Crystal  Case  Functional  Remark  Result
pre-reaction complex of the gas-phase protolysis Ta(CH3O)5 + N2H4 → Ta(NH2NH)(CH3O)4 + CH3OH  singlet state  ωB97M-V//ωB97X-D3(BJ)  not checked against measurements  H − H(separated reactants) at 298 K -80.4 kJ/mol
F-covered AlN(0001) (3 F per 4 topmost Al)  surface Al atom (bonded to 3 N, and to O of the adsorbate; 1.8 Å below the adsorbate-free surface's top heavy atom; one of 2 alike) beside intact adsorbed MoO2Cl2, coverage = 1.00/nm2  r2SCAN ΔSCF on r2SCAN+rVV10 geometries  its lab check passed, but had no case like this; the slab has an unscreened polarization field; the slab's own field lowers the top's lines by roughly 0.55 eV against the substrate's; a bond of the surface opens  Al 2p3/2 binding energy shift relative to the substrate peak 0.18 eV; Al 2p3/2 XPS shift due to initial-state effects, measured from the substrate's own peak 0.06 eV
(V_O + 2F) defect near the interface of amorphous Al2O3 with a MoS2 monolayer  distance from interface 1 into the amorphous Al2O3: 1.5 Å  r2SCAN+rVV10  one site in one model; includes a wider rearrangement of the stack; a lower structure may be missing; not checked against measurements  ΔE_rxn for passivation against F2 molecules at a mid-gap EF of monolayer MoS2 (negative exothermic) -7.82 eV; passivation reaction energy (negative if exothermic) from 2 HF, releasing H2 (Fermi level at mid-gap of monolayer MoS2) -2.19 eV
bixbyite indium sesquioxide  zinc-zirconium pair (Zn_{In}–Zr_{In}), energetically preferred configuration in each charge state  DD-r2SCAN  the pair may not be bound; the supercell may bias an open shell's anisotropy; not checked against measurements  lowest (most negative or least positive) strain derivative of the formation energy among defect orientations, (001) biaxial tension, charge state +2, Fermi level at the valence band maximum -24 meV/%; largest (most positive) strain derivative of the formation energy among defect orientations, (001) biaxial tension, charge state +2, Fermi level at the valence band maximum 57 meV/%; rate of change of the formation energy with uniaxial-stress tensile strain along [110], q = +2, Fermi energy at the valence band edge, lowest value over orientations -10 meV/%; maximum strain derivative of the defect formation energy over orientations, uniaxial tension along [110], charge state +2, Fermi level at the VBM 31 meV/%